Computed values

| Compound | Space group | Theory | Result |
|---|---|---|---|
| EuCuTeO6 | P-31c | r2SCAN | field gradient Vzz (Cu) 0.066 ×10²¹ V/m²; field gradient's asymmetry (Cu) 0.06; quadrupole coupling size (Cu) 0.352 MHz; highest NQR line (Cu) 0.176 MHz; field gradient Vzz (Te) 2.16 ×10²¹ V/m²; field gradient's asymmetry (Te) 0.17 |
| Ba2La2Sb2O | I4/mmm, No. 139 | r2SCAN+rVV10 | field gradient Vzz (Ba) 2.69 ×10²¹ V/m²; field gradient's asymmetry (Ba) 0.00; quadrupole coupling size (Ba) 15.4 MHz; highest NQR line (Ba) 7.68 MHz; field gradient Vzz (La) -16.6 ×10²¹ V/m²; field gradient's asymmetry (La) 0.18 |